Calculated properties

Formula	Space group	System	Theory	Remark	Conduction-band effective mass [mₑ]
ordered CsPbBr1.5Cl1.5	R-3m, No. 166	SL with (m, n) = (1, 1)	PBE+D3(BJ)	-	0.23
Ge2SnSiO8	P1	2 + 2 superlattice	DFT-PBE	-	0.56
CuPt-ordered Ga0.5Al0.5As	R3m, No. 160	-	DFT-PBE	-	0.05
ordered Mg0.5Zn0.25Cd0.25Te	P-4m2, No. 115	SL with (m, n) = (1, 1)	DFT-PBEsol	-	0.12
ordered BeI0.5Br1.5	Cm, No. 8	-	DFT (LDA)	-	0.28
A-type Lu2O3	P-3m1	-	DFT-PBE	-	0.39
ordered Sc0.5Al0.5BN2	P3m1, No. 156	SL with (m, n) = (1, 1)	DFT-r2SCAN	-	1.24
SnPbS2	Pmn21, No. 31	SL with (m, n) = (2, 2)	rev-vdW-DF2	-	0.20
GdScO3	P3m1	1 + 1 superlattice	RPBE+U	-	0.98
hexagonal yttrium sesquioxide	P-3m1, No. 164	-	DFT-PBE	-	0.79
ordered Cs0.5K0.5SnI3	P4/mmm, No. 123	SL with (m, n) = (1, 1)	BLYP	-	0.15
Cd4Zn2Se3S3	Pm	1 + 1 superlattice	PBE+D3(BJ)	-	0.10
InMgSiN3	Cc, No. 9	-	r2SCAN+D4	-	0.30
PdAs2	C2/c	-	DFT-PBEsol	doubtful: the k-points may have missed a band edge, or a crossing of bands	0.20
Cd2Zn2SeTe3	Pmm2	-	DFT-PBEsol	-	0.05
Mg3Zn3SSe5	Cm, No. 8	SL with (m, n) = (1, 1)	GLLB-SC	-	0.18
matlockite-type BaFBr	P4/nmm	-	DFT (LDA)	-	0.51
Mg3Zn3S2Se4	Pmn21	2 + 2 superlattice	DFT-r2SCAN	-	0.20
InAlGaN3	Pmm2, No. 25	SL with (m, n) = (2, 2)	DFT-PBEsol	-	0.14
scandium orthotantalate (ScTaO4)	Cmmm, No. 65	-	DFT-PBE	doubtful	0.87
As2FeGaO6	R3m, No. 160	-	DFT (LDA)	not the ground state	2.04
Li2SrTaNbO7	I4mm	1 + 1 superlattice	AM05	-	0.41
MgGeAsP	P-4, No. 81	SL with (m, n) = (2, 2)	DFT-PBE	-	0.09
ordered ZnTe0.25S0.25Se0.5	P3m1, No. 156	SL with (m, n) = (1, 1)	r2SCAN+D3(BJ)	-	0.14